DFT-r2SCAN run on CsCl-prototype RhAl as a perfect lattice, pulled normal to (111) at 0 K with the lateral lattice held and no shear, in its smallest cell, which allows no slip, tension positive finished: normal traction at 18% strain = 29.6 GPa, normal traction at 21% strain = 30.7 GPa, normal traction at 24% strain = 31.1 GPa, normal traction at 27% strain = 31.2 GPa, normal traction at 27.75% strain = 31.2 GPa, normal traction at 28.5% strain = 31.2 GPa
DFT-r2SCAN run on substitutional silver impurity at the Σ5 (210)[001] symmetric tilt grain boundary in face-centered cubic copper, one Ag atom per 0.14 nm² of boundary, pulled along its normal at 0 K with the lateral lattice held, 30-site bicrystal 3.6 Å across at its narrowest with boundaries 12 Å apart, strain counted from the clean bicrystal's length, tension positive finished: normal traction at 18% strain = 15.7 GPa
DFT-PBEsol run on Σ3 symmetric tilt grain boundary in fcc Ir with boundary plane (112) and tilt axis [1-10], pulled along its normal at 0 K with the lateral lattice held, 32-site bicrystal 2.7 Å across at its narrowest with boundaries 13 Å apart, 450 eV cutoff, strain counted from the clean bicrystal's length, tension positive (remark: not fully relaxed) finished: normal traction at 15% strain = 26.4 GPa, normal traction at 18% strain = 26.1 GPa, normal traction at 21% strain = 25.1 GPa